Computed values

1. third saddle point along the neutral hydrolysis path of the Si-O bond of Si(OH)2F-OSiH3 (cluster model for SiO2) in water, 1 further explicit water, in pure water, associative path; at this point: Si-O breaks: B3LYP-D4/C-PCM distance between the central Si and the leaving O 2.142 Å, imaginary frequency (absolute value) 52 1/cm
2. second reaction intermediate (IM2) in the aqueous-phase Si–O scission of the SiO2 model cluster Si(OH)3-OSi(OH)2F by H3PO4, 3 further explicit waters, etchant at 1 mol/L, associative path; at this point: adduct: B3LYP-D4/C-PCM distance between the central Si and the leaving O 1.664 Å
3. second intermediate in the aqueous cleavage of the Si-O bond of Si(OSiH3)F2-OSiH3 (a cluster model of SiO2) by water, 2 further explicit waters, in pure water, associative path; at this point: adduct: B3LYP-D4/C-PCM distance between the central Si and the leaving O 1.657 Å
4. the second transition state in the aqueous cleavage of the Si-O bond of SiH2(GeH3)-OH (a cluster model of SiGe) by water (helped by H3PO4), 3 further explicit waters, etchant at 1 mol/L, associative path; at this point: Si-O breaks and H transfer: B3LYP-D4/C-PCM distance between the central Si and the leaving O 2.406 Å, imaginary frequency (absolute value) 297 1/cm
5. the second transition state in the aqueous cleavage of the Si-O bond of Si(NH2)(OH)2-OSiH3 (a cluster model of silicon oxynitride) by H2F3⁻, 3 further explicit waters, etchant at 1 mol/L, associative path; at this point: Si-F forms and H transfer: B3LYP-D4/C-PCM distance between the central Si and the leaving O 1.690 Å, imaginary frequency (absolute value) 130 1/cm, internuclear distance of the nascent Si–F bond 2.287 Å, angle of the bond being formed to the leaving-group bond 170 °
6. TS3 (aqueous Si–O cleavage by HF2⁻, Si(OSiH3)(OH)2-OSiH3 cluster model of SiO2), 4 further explicit waters, etchant at 1 mol/L, associative path; at this point: Si-O breaks: B3LYP-D4/C-PCM distance between the central Si and the leaving O 2.237 Å, imaginary frequency (absolute value) 116 1/cm
7. first intermediate in the aqueous cleavage of the Si-O bond of Si(NH2)3-OSiH3 (a cluster model of silicon oxynitride) by HF with HCl, 3 further explicit waters, etchant at 1 mol/L, its parts already together, associative path; at this point: adduct: B3LYP-D4/C-PCM distance between the central Si and the leaving O 1.636 Å, Si–F distance to the incoming group 1.644 Å, new bond–leaving group bond angle 115 °
8. second transition state in the aqueous cleavage of the Si-O bond of Si(OH)2-O in the ring Si(OH)2O(SiH2O)3 (a cluster model of SiO2) by two HF, 3 further explicit waters, etchant at 1 mol/L, its parts already together, associative path; at this point: H transfer: B3LYP-D4/C-PCM distance between the central Si and the leaving O 1.658 Å, imaginary frequency (absolute value) 523 1/cm
9. second intermediate in the aqueous cleavage of the Si-O bond of Si(OH)3-OH by HF2⁻, 4 further explicit waters, etchant at 1 mol/L, associative path; at this point: adduct: B3LYP-D4/C-PCM distance between the central Si and the leaving O 1.886 Å, Si–F distance to the incoming group 1.708 Å, new bond–leaving group bond angle 175 °
10. second transition state in the aqueous cleavage of the Si-O bond of Si(OH)2-O in the ring Si(OH)2O(SiH2O)4 (a cluster model of SiO2) by two HF, 3 further explicit waters, etchant at 1 mol/L, its parts already together, associative path; at this point: H transfer: B3LYP-D4/C-PCM distance between the central Si and the leaving O 1.857 Å, imaginary frequency (absolute value) 347 1/cm
11. fourth intermediate in the aqueous cleavage of the Si-O bond of Si(NH2)(OH)2-OSiH3 (a cluster model of silicon oxynitride) by H3PO4 with H3O⁺, 3 further explicit waters, etchant at 1 mol/L, its parts already together, associative path; at this point: adduct: B3LYP-D4/C-PCM distance between the central Si and the leaving O 1.652 Å
12. the first transition state in the aqueous cleavage of the Si-O bond of Si(CH3)(OH)2-OSi(OH)3 (a cluster model of a low-k organosilicate) by H2PO4⁻, 3 further explicit waters, etchant at 1 mol/L, associative path; at this point: Si-O forms: B3LYP-D4/C-PCM distance between the central Si and the leaving O 1.656 Å, imaginary frequency (absolute value) 106 1/cm, internuclear distance of the nascent Si–O bond 2.189 Å, angle of the bond being formed to the leaving-group bond 81 °
13. the third transition state in the aqueous cleavage of the Si-O bond of SiF3-OSi(OH)3 (a cluster model of SiO2) by HF, 4 further explicit waters, etchant at 1 mol/L, associative path; at this point: H transfer: B3LYP-D4/C-PCM distance between the central Si and the leaving O 1.852 Å, imaginary frequency (absolute value) 441 1/cm
14. transition state of the gas-phase ligand exchange Rh(acac)(cod) + SiCl4 → Rh(cod)Cl + SiCl3OC(CH3)(CHC(CH3)(O)), singlet path, step 1 of 2; acac: acetylacetonate, cod: 1,5-cyclooctadiene: ωB97X-D3(BJ) r_Si–O (bond formed during the reaction) 2.25 Å, Mayer bond order for the silicon–oxygen bond established in the course of the reaction 0.28
15. fourth intermediate in the aqueous cleavage of the Si-O bond of SiF3-OSiH3 (a cluster model of SiO2) by H3PO4, 2 further explicit waters, etchant at 1 mol/L, associative path; at this point: adduct: B3LYP-D4/C-PCM distance between the central Si and the leaving O 1.944 Å
16. transition state of the gas-phase silylation Co(acac)2 + Si2H6 → Co(SiH3)(acac) + SiH3OC(CH3)(CHC(CH3)(O)), quartet path; acac: acetylacetonate: ωB97X-D3(BJ) distance between the Si and O atoms of the bond being made 1.83 Å, Mayer bond order of the incipient Si···O bond 0.61
17. second transition state in the aqueous cleavage of the Si-O bond of Si-OH at a corner of the cage Si4O6, whose other corners bear H (a cluster model of SiO2) by water, 3 further explicit waters, in pure water, associative path; at this point: H transfer: B3LYP-D4/C-PCM distance between the central Si and the leaving O 1.673 Å, imaginary frequency (absolute value) 397 1/cm
18. fourth intermediate in the aqueous cleavage of the Si-O bond of Si(NH2)3-OSiH3 (a cluster model of silicon oxynitride) by HF with H3PO4, 3 further explicit waters, etchant at 1 mol/L, its parts already together, associative path; at this point: adduct: B3LYP-D4/C-PCM distance between the central Si and the leaving O 1.713 Å, Si–F distance to the incoming group 1.709 Å, new bond–leaving group bond angle 93 °
19. second intermediate in the aqueous cleavage of the Si-O bond of SiF3-OAl(OH)2(H2O) (a cluster model of a silicate of Al) by HF, 3 further explicit waters, etchant at 1 mol/L, associative path; at this point: adduct: B3LYP-D4/C-PCM distance between the central Si and the leaving O 1.701 Å